compound, symmetry, case, method, "distance from the Ca atom to its nearest neighbour, Te (charge -1) [Å]", displacement of the Ca atom from the lattice site (charge -1) [Å]
BiSbTe₃, P2/m, "Ca incorporated on the Sb sublattice, ordered alloy", HSE06, 3.16, 0.06